Calculated properties

Task: estimate the BEEF-vdW result for TiNbAl2 (P4/mmm) (3 + 3 superlattice).
Answer: bulk modulus K 131 GPa

Task: estimate the DFT-PBEsol result for AlSnTi$_6$ (P$\bar{3}$m1) (superlattice with 2/2 periodicity).
Answer: bulk modulus K 124 GPa

Q: What does PET-OMat-S (machine-learned potential) give for WRh2Ni (Amm2)?
A: The bulk modulus K is 268 GPa.

Task: estimate the PET-MAD-S 1.6 (machine-learned potential) result for BCSc$_4$ (Imma) (superlattice with 1/1 periodicity).
Answer: bulk modulus K 55 GPa

Q: What does PET-OMat-S (machine-learned potential) give for InScSe$_2$ (R3m)?
A: The bulk modulus K is 41 GPa.

Q: What does DFT-PBEsol give for Cu$_2$Ga$_2$HfZr (P$\bar{6}$m2) (superlattice with 2/2 periodicity)?
A: The bulk modulus K is 137 GPa.

Experimentally, Au (Fm-3m) has a bulk modulus of 169 GPa (298 K).
Task: estimate the HISS result for hcp gold.
Answer: bulk modulus K 149 GPa

Task: estimate the PET-MAD-S 1.6 (machine-learned potential) result for GeSnY$_2$ (C2/m) (superlattice with 2/2 periodicity).
Answer: bulk modulus K 66 GPa

Q: What does DFT-PBEsol give for Ca2LuGeN (P4/mmm)?
A: The bulk modulus K is 78 GPa.

Task: estimate the PET-MAD-S 1.6 (machine-learned potential) result for AgBr$_2$Cu$_2$I$_2$ (Cmm2) (superlattice with 1/1 periodicity).
Answer: bulk modulus K 21 GPa

Q: What does MACE-MPA-0 (machine-learned potential) give for Zr2SnPt (C2/m) (2 + 2 superlattice)?
A: The bulk modulus K is 122 GPa.

Task: estimate the PET-OMat-S (machine-learned potential) result for Co$_2$MnMoNi$_4$ (P4/mmm) (superlattice with 1/1 periodicity).
Answer: bulk modulus K 189 GPa

Q: What does DFT-PBEsol give for Cu$_4$MoNbTi$_6$ (Pmmm) (superlattice with 1/1 periodicity)?
A: The bulk modulus K is 144 GPa.

Q: What does PET-OMat-S (machine-learned potential) give for TaMoV2C2 (Pm)?
A: The bulk modulus K is 249 GPa.

Q: What does DFT-r2SCAN give for Ag$_2$Ba$_2$BiSb (P$\bar{6}$m2) (superlattice with 1/1 periodicity)?
A: The bulk modulus K is 41 GPa.

Q: What does EAM (force field) give for TaCu2Pd (Pmmn)?
A: The bulk modulus K is 176 GPa.

Q: What does PET-OMat-S (machine-learned potential) give for AlHfNTi$_2$ (Cmcm)?
A: The bulk modulus K is 140 GPa.

Task: estimate the DFT-r2SCAN result for HoOH (F-43m).
Answer: bulk modulus K 137 GPa

Q: What does DFT-HSE06 give for B$_4$HfZr (P6/mmm) (superlattice with 2/2 periodicity)?
A: The bulk modulus K is 257 GPa.

Q: What does DFT-PBEsol give for As$_2$CuLa$_2$Ni (P$\bar{6}$m2)?
A: The bulk modulus K is 100 GPa.

Q: What does SevenNet-l3i5 (machine-learned potential) give for BaSrRuNbO6 (F-43m) (1 + 1 superlattice)?
A: The bulk modulus K is 169 GPa.

Q: What does PET-OMat-S (machine-learned potential) give for Au$_{10}$CrTi (Pmmm) (superlattice with 1/1 periodicity)?
A: The bulk modulus K is 127 GPa.

Q: What does DFT-r2SCAN give for CuPSr (P$\bar{6}$m2)?
A: The bulk modulus K is 72 GPa.

Task: estimate the PET-OMAD-S (machine-learned potential) result for Ir$_2$SnZr (Cmcm).
Answer: bulk modulus K 175 GPa

Task: estimate the MACE-MPA-0 (machine-learned potential) result for Al$_2$CoTi$_2$ (I4mm).
Answer: bulk modulus K 138 GPa

Task: estimate the PET-MAD-S 1.6 (machine-learned potential) result for HfZrCu2SnSiP2 (Pmm2) (1 + 1 superlattice).
Answer: bulk modulus K 128 GPa

Q: What does DFT-PBEsol give for Ba$_2$BrClH$_2$O$_2$ (P3m1) (superlattice with 1/1 periodicity)?
A: The bulk modulus K is 32 GPa.

Q: What does EAM (force field) give for Cu$_2$Pt$_3$ (R$\bar{3}$m)?
A: The bulk modulus K is 183 GPa.

Task: estimate the PET-OMAD-S (machine-learned potential) result for InSiSr$_2$ (Amm2).
Answer: bulk modulus K 34 GPa

Task: estimate the PET-OMat-S (machine-learned potential) result for GeMnMoTa (F$\bar{4}$3m).
Answer: bulk modulus K 179 GPa

Q: What does DFT-r2SCAN give for CaO$_2$Sr (R$\bar{3}$m) (superlattice with 1/1 periodicity)?
A: The bulk modulus K is 104 GPa.

Q: What does EAM (force field) give for Ni$_2$TiZr (P$\bar{1}$) (superlattice with 4/4 periodicity) (remark: doubtful: it relaxed to a cell whose proportions differ from the given one's by over 8%)?
A: The bulk modulus K is 123 GPa.